Calculated properties

Task: estimate the DFT-r2SCAN result for O 1s in BaCa2MgSi2O8 (space group P-3) (reference: IrO2, in space group 136).
Answer: binding energy from the valence band top 528.46 eV, binding energy shift -1.54 eV, initial state part of the shift -4.01 eV and screening part of the shift 2.47 eV

Task: estimate the DFT-HSE06 result for Sr 3d5/2 in SrTa4O11 (space group P6_322).
Answer: binding energy from the valence band top 128.70 eV

Q: What does DFT-HSE06 give for Te 3d5/2 in ordered Sn0.75Ge0.25Te (space group R3m)?
A: The binding energy from the valence band top is 569.76 eV.

Q: What does r²SCAN+U give for Mn 2p3/2 in monoclinic CuMnO2?
A: The binding energy from the valence band top is 642.24 eV.

Task: estimate the DFT-r2SCAN result for Rh 3d in bowieite (Rh2S3) (reference: rhodium, in space group 225).
Answer: binding energy from the valence band top 307.98 eV, binding energy shift 0.78 eV, initial state part of the shift 0.08 eV and screening part of the shift 0.69 eV

Q: What does DFT-r2SCAN give for Bi 4f in Bi2O2Se (space group I4/mmm) (reference: bismuth, in space group 166)?
A: The binding energy from the valence band top is 157.84 eV, the binding energy shift is 0.84 eV, the initial state part of the shift is 0.11 eV and the screening part of the shift is 0.73 eV.

Task: estimate the DFT-r2SCAN result for O 1s in Cu2V2O7 (space group Fdd2) (reference: IrO2, in space group 136).
Answer: binding energy from the valence band top 528.58 eV, binding energy shift -1.42 eV, initial state part of the shift -2.36 eV and screening part of the shift 0.94 eV

Q: What does DFT-r2SCAN give for the Ca 2p core level of CaV2O6 (space group C2/m) (reference: calcium, in space group 225)?
A: The binding energy from the valence band top is 343.83 eV, the binding energy shift is -2.37 eV, the initial state part of the shift is -5.22 eV and the screening part of the shift is 2.85 eV.

Q: What does DFT-HSE06 give for S 2p3/2 in BaCu3InS4 (space group Ama2)?
A: The binding energy from the valence band top is 160.97 eV.

Q: What does DFT-r2SCAN give for Ge 3d in Sr2MgGe2O7 (space group P-42_1m) (reference: germanium, in space group 227)?
A: The binding energy from the valence band top is 28.00 eV, the binding energy shift is -1.36 eV, the initial state part of the shift is -2.76 eV and the screening part of the shift is 1.40 eV.

Q: What does DFT-HSE06 give for Ir 4f7/2 in Sr4IrO6 (space group R-3c)?
A: The binding energy from the valence band top is 60.10 eV.

Q: What does DFT-HSE06 give for O 1s in Sn5O6 (space group P2_1/c)?
A: The binding energy from the valence band top is 528.47 eV.

Task: estimate the DFT-HSE06 result for O 1s in ilmenite-type ZnTiO3 (space group R-3).
Answer: binding energy from the valence band top 526.43 eV

Q: What does r²SCAN+U give for Ir 4f7/2 in LaNiIrO6 (space group P312)?
A: The binding energy from the valence band top is 62.71 eV.

Q: What does DFT-r2SCAN give for S 2p in SeS2 (space group P1) (reference: 2H-TaS2, in space group 194)?
A: The binding energy from the valence band top is 162.50 eV, the binding energy shift is 1.69 eV, the initial state part of the shift is 1.03 eV and the screening part of the shift is 0.66 eV.

Q: What does DFT-r2SCAN give for Cu 2p in sulvanite-type Cu3TaS4 (reference: copper, in space group 225)?
A: The binding energy from the valence band top is 932.55 eV, the binding energy shift is -0.15 eV, the initial state part of the shift is -1.05 eV and the screening part of the shift is 0.89 eV.

Q: What does DFT-HSE06 give for the Ti 2p3/2 core level of Gd2Ti2O7 (space group Fd-3m)?
A: The binding energy from the valence band top is 455.39 eV.

Q: What does DFT-r2SCAN give for P 2p in CuGa3P2Se2 (space group P-4m2) (reference: CoP, in space group 62)?
A: The binding energy from the valence band top is 128.81 eV, the binding energy shift is -0.69 eV, the initial state part of the shift is -1.14 eV and the screening part of the shift is 0.46 eV.

Q: What does DFT-r2SCAN give for O 1s in Na4PuO4(OH)3·2H2O (space group P-1) (reference: IrO2, in space group 136)?
A: The binding energy from the valence band top is 529.15 eV, the binding energy shift is -0.85 eV, the initial state part of the shift is -3.30 eV and the screening part of the shift is 2.45 eV.

Task: estimate the DFT-r2SCAN result for Ba 3d in Ba3SiO5 (space group I4/mcm) (reference: barium, in space group 229).
Answer: binding energy from the valence band top 778.86 eV, binding energy shift -1.64 eV, initial state part of the shift -3.56 eV and screening part of the shift 1.92 eV

Q: What does DFT-HSE06 give for Sc 2p3/2 in Sr2ScAlS5 (space group Cmc2_1)?
A: The binding energy from the valence band top is 398.95 eV.

Task: estimate the DFT-r2SCAN result for S 2p in CuAu-type CuInS2 (reference: 2H-TaS2, in space group 194).
Answer: binding energy from the valence band top 162.09 eV, binding energy shift 1.28 eV, initial state part of the shift 0.91 eV and screening part of the shift 0.37 eV

Q: What does DFT-r2SCAN give for Al 2p in dehydroxylated pyrophyllite (Al2Si4O11) (reference: aluminium, in space group 225)?
A: The binding energy from the valence band top is 72.70 eV, the binding energy shift is 0.00 eV, the initial state part of the shift is -2.93 eV and the screening part of the shift is 2.93 eV.

Q: What does DFT-r2SCAN give for Sb 3d in ordered In0.875Al0.125Sb (space group F-43m) (reference: antimony, in space group 166)?
A: The binding energy from the valence band top is 527.49 eV, the binding energy shift is -0.71 eV, the initial state part of the shift is -1.06 eV and the screening part of the shift is 0.34 eV.

Task: estimate the DFT-HSE06 result for O 1s in BiO2 (space group C2/c).
Answer: binding energy from the valence band top 526.39 eV

Q: What does DFT-r2SCAN give for O 1s in Sr3Cu3(PO4)4 (space group P2_1/c) (reference: IrO2, in space group 136)?
A: The binding energy from the valence band top is 529.90 eV, the binding energy shift is -0.10 eV, the initial state part of the shift is -2.52 eV and the screening part of the shift is 2.42 eV.

Task: estimate the DFT-HSE06 result for Rh 3d5/2 in half-Heusler HfRhBi.
Answer: binding energy from the valence band top 305.42 eV

Task: estimate the DFT-r2SCAN result for Te 3d in ordered Sn0.25Ge0.75Te (space group R3m) (reference: NiTe2, in space group 164).
Answer: binding energy from the valence band top 573.09 eV, binding energy shift 0.47 eV, initial state part of the shift 0.08 eV and screening part of the shift 0.40 eV

Task: estimate the DFT-HSE06 result for Pb 4f7/2 in PbZrO3 (space group Amm2).
Answer: binding energy from the valence band top 135.04 eV

Q: What does DFT-HSE06 give for Al 2p3/2 in AgAlS2 (space group P3m1)?
A: The binding energy from the valence band top is 72.77 eV.

Q: What does DFT-r2SCAN give for K 2p in K4PbF6 (space group R-3c) (reference: potassium, in space group 229)?
A: The binding energy from the valence band top is 292.08 eV, the binding energy shift is -2.52 eV, the initial state part of the shift is -4.53 eV and the screening part of the shift is 2.02 eV.

Task: estimate the DFT-r2SCAN result for Pb 4f in ordered PbZr0.25Ti0.75O3 (space group I4mm) (reference: lead, in space group 225).
Answer: binding energy from the valence band top 136.67 eV, binding energy shift -0.23 eV, initial state part of the shift -1.77 eV and screening part of the shift 1.54 eV